intermetallic Co2NiAg (P3m1, No. 156), uniaxial strain ε = -0.5% along [0001] by DFT-PBEsol → lattice constant a 2.578 angstrom, c-axis length 16.75 angstrom, ρ 9.796 g/cm3, average nearest-neighbor distance 2.465 angstrom, shortest bond length from Ag to its first coordination sphere 2.578 angstrom, maximum distance from Ag to its first-shell neighbors 2.734 angstrom
CuBO2 (P21/c) by hybrid DFT (HSE06) → calculated band gap 3.2 eV